{"compound": "AlAs4Ga5NP", "space_group": "Cm, no. 8", "method": "AM05", "remark": "doubtful: it includes the strain energy of another functional's geometry", "energy of mixing from Ga5AlN2As4 and Ga5AlP2As4 in the Cm structure [meV/atom]": 22.04}